First-principles data

GGA-PBEsol run on Ag1 B2 Ba2 S6 in #12 finished: reflectivity at 589 nm = 14.86 %, real part of the complex refractive index at 589 nm = 2.233, extinction coefficient at 589 nm = 0.197, real part of the complex refractive index at 193 nm = 2.187, extinction coefficient at 193 nm = 1.610